Relaxed structures from a DFT study of a free-standing (001) film of 3 cation layers cut from polar orthorhombic (Pca21) Hf0.5Zr0.5O2; polar axis c, Hf and Zr in alternate planes, 1×2 cell, with 1 × (O²⁻ added on the positive face and O²⁻ taken off on the negative face) per 53 Å² cell

They can include metastable forms, forms that only their symmetry keeps from distorting, and reference structures, such as a clean host or a free molecule. Many lattices were held, and may come from another functional. Learned potentials proposed many of the starting structures, and made any amorphous part.

A film (6 Hf, 24 O and 6 Zr atoms), relaxed in r2SCAN+rVV10:
36
Lattice="5.0381 0 0 -0.0032 10.4978 0 0 0 21.4" pbc="T T F"
O 0.268 1.067 6.985
O 3.087 6.03 7.09
O 0.555 7.159 7.117
O 2.71 9.274 7.221
Zr 3.877 7.736 7.854
Zr 4.365 2.402 7.961
Hf 1.481 5.773 8.142
Hf 1.478 10.412 8.168
O 0.615 3.888 8.266
O 2.641 1.568 8.614
O 4.974 9.35 9.074
O 2.913 4.27 9.415
O 2.607 7.02 9.399
O 0.151 1.544 9.634
O 0.081 6.621 9.694
O 2.306 9.675 10.023
Zr 1.616 2.977 10.272
Hf 4.002 0.118 10.597
Hf 3.741 5.552 10.753
Zr 1.267 8.058 10.752
O 0.234 4.2 11.138
O 2.668 1.564 11.278
O 4.787 9.111 11.706
O 2.23 6.513 11.78
O 2.581 3.942 12.153
O 4.833 1.024 12.392
O 4.696 6.375 12.524
O 2.131 8.895 12.652
Zr 3.439 2.302 13.124
Hf 1.051 4.995 13.075
Hf 0.776 10.107 13.43
Zr 3.348 7.516 13.52
O 4.907 3.589 13.846
O 2.178 1.025 14.025
O 2.173 6.15 14.34
O 4.613 8.878 14.415

A film (6 Hf, 24 O and 6 Zr atoms), relaxed in r2SCAN+rVV10:
36
Lattice="5.0381 0 0 -0.0032 10.4978 0 0 0 21.5" pbc="T T F"
O 0.039 0.976 7.017
O 2.609 9.253 7.031
O 2.914 5.99 7.138
O 0.449 7.111 7.341
Zr 3.693 7.702 7.799
Zr 4.211 2.308 8.071
Hf 1.411 10.376 8.066
Hf 1.376 5.643 8.321
O 0.396 3.849 8.392
O 2.365 1.665 8.559
O 5.021 9.214 9.169
O 2.707 6.91 9.493
O 2.669 4.251 9.592
O 4.996 1.442 9.725
O 2.453 9.636 9.675
O 0.165 6.413 9.953
Zr 1.465 2.826 10.411
Zr 1.336 8.123 10.554
Hf 4.017 10.369 10.796
Hf 3.63 5.518 10.932
O 2.552 1.325 11.395
O 4.998 3.945 11.36
O 0.275 9.198 11.836
O 2.007 6.59 11.929
O 2.832 9.13 12.074
O 2.433 3.933 12.188
O 4.991 1.077 12.423
O 4.426 6.288 12.753
Zr 3.714 2.502 13.073
Hf 1.58 10.455 13.072
Hf 0.898 4.984 13.17
Zr 2.839 7.489 13.601
O 2.529 1.362 14.104
O 4.914 3.636 14.137
O 1.728 8.957 14.362
O 1.955 6.013 14.483

A film (6 Hf, 24 O and 6 Zr atoms), relaxed in r2SCAN+rVV10:
36
Lattice="5.0381 0 0 -0.0032 10.4978 0 0 0 21.6" pbc="T T F"
O 2.236 9.331 7.004
O 2.322 6.063 7.112
O 4.945 4.098 7.548
O 5.017 7.34 7.641
Zr 3.112 7.707 7.824
O 4.901 1.084 7.904
Hf 0.849 5.671 8.334
Hf 1.36 10.395 8.373
Zr 4.168 2.77 8.722
O 2.464 1.294 9.365
O 2.709 9.099 9.525
O 2.662 3.908 9.636
O 2.364 6.573 9.586
O 0.327 9.625 10.002
O 0.201 4.22 10.11
O 4.905 6.775 10.153
O 4.742 1.809 10.586
Hf 3.696 10.475 10.709
Hf 3.659 5.382 10.847
Zr 1.489 2.755 10.948
Zr 1.302 7.975 10.885
O 2.411 1.136 11.936
O 2.328 6.497 12.065
O 2.818 9.117 12.05
O 2.844 3.869 12.223
O 4.731 5.825 12.723
O 4.867 0.439 12.834
O 0.396 8.405 12.772
O 0.55 3.207 12.998
Zr 3.845 2.089 13.188
Hf 1.438 5.089 13.288
Hf 1.692 10.203 13.445
Zr 3.553 7.564 13.487
O 2.604 1.269 14.45
O 2.542 6.021 14.56
O 2.645 8.891 14.596

A film (6 Hf, 24 O and 6 Zr atoms), relaxed in r2SCAN+rVV10:
36
Lattice="5.0381 0 0 -0.0032 10.4978 0 0 0 21.4" pbc="T T F"
O 2.27 1.204 7.014
O 4.858 3.447 7.099
O 4.897 6.447 7.137
O 0.014 9.345 7.182
Zr 3.403 2.473 7.989
Hf 0.602 4.888 8.142
Hf 1.158 0.065 8.171
Zr 4.227 7.889 8.269
O 2.395 4.147 8.455
O 4.747 1.225 9.024
O 2.553 9.307 9.023
O 2.845 6.791 9.459
O 0.272 6.515 9.649
O 2.295 1.433 9.682
O 0.031 9.198 9.842
O 4.888 3.922 9.861
Hf 3.635 0.127 10.547
Zr 1.537 7.95 10.544
Hf 3.85 5.511 10.816
Zr 1.128 2.62 10.926
O 2.516 4.066 11.46
O 0.022 1.007 11.678
O 2.687 9.201 11.682
O 2.397 6.614 11.913
O 2.522 1.248 12.262
O 4.863 5.971 12.456
O 0.327 3.415 12.671
O 0.219 8.687 12.672
Hf 1.688 5.044 13.201
Hf 1.236 10.313 13.237
Zr 3.943 2.225 13.432
Zr 3.427 7.839 13.35
O 2.72 3.568 14.147
O 2.618 9.377 14.281
O 0.068 0.926 14.373
O 2.516 6.406 14.386

A film (6 Hf, 24 O and 6 Zr atoms), relaxed in r2SCAN+rVV10:
36
Lattice="5.0381 0 0 -0.0032 10.4978 0 0 0 21.2" pbc="T T F"
O 2.026 1.058 7.004
O 4.575 3.712 7.007
O 2.024 6.307 7.004
O 4.573 8.961 7.007
Zr 3.252 2.358 7.856
Hf 0.733 4.987 7.908
Zr 3.25 7.607 7.856
Hf 0.732 10.236 7.908
O 4.682 1.227 8.743
O 2.165 3.839 8.72
O 4.68 6.476 8.743
O 2.164 9.088 8.72
O 2.369 1.481 9.718
O 4.903 4.142 9.739
O 2.367 6.73 9.718
O 4.901 9.391 9.739
Hf 3.779 0.375 10.599
Zr 1.262 2.975 10.601
Hf 3.777 5.624 10.599
Zr 1.26 8.224 10.601
O 0.149 1.483 11.48
O 2.661 4.139 11.465
O 0.147 6.732 11.48
O 2.659 9.388 11.465
O 2.876 1.227 12.456
O 0.361 3.835 12.484
O 2.875 6.475 12.456
O 0.36 9.084 12.484
Zr 4.31 2.355 13.344
Hf 1.791 4.983 13.296
Zr 4.308 7.604 13.344
Hf 1.79 10.232 13.296
O 0.498 1.055 14.194
O 2.989 3.71 14.196
O 0.496 6.304 14.194
O 2.988 8.959 14.196
